First-principles data

Compound & Space group & System & Theory & Remark & Surface energy [J/m2] \\
\hline
marcasite RuP$_2$ (010) surface & - & 11.7 Å slab & GGA-PBEsol & - & 1.88 \\
α-ZrSi & Pnma & (001) surface, 5.3 Å film & LDA (VWN) & doubtful: it includes the strain energy of another functional's geometry & 2.58 \\